La3AuGa3Ge2 (space group P31m), Hg_Au defect, sublattice concentration 1/6 | r2SCAN meta-GGA | lattice constant a: 7.429 Å | lattice constant c: 4.416 Å | mean distance from the doped site to its 9 nearest neighbours: 2.951 Å | change in volume per atom: 0.650 %
TlInSe (space group C2/m) | r2SCAN meta-GGA | lattice constant a: 13.19 Å | lattice constant b: 4.242 Å | lattice constant c: 7.820 Å | density: 7.235 g/cm³ | mean distance to the nearest neighbour: 2.890 Å | β of the conventional cell: 123.3 °
In2GaAlP4 (space group P3m1) | r2SCAN meta-GGA | lattice constant a: 4.006 Å | lattice constant c: 13.23 Å
Sn4GeS5Se5 (space group Cm) | HSE06+D3 | lattice constant a: 31.89 Å | lattice constant b: 3.684 Å | lattice constant c: 6.199 Å | density: 5.027 g/cm³ | mean distance to the nearest neighbour: 2.560 Å | β of the conventional cell: 90.40 °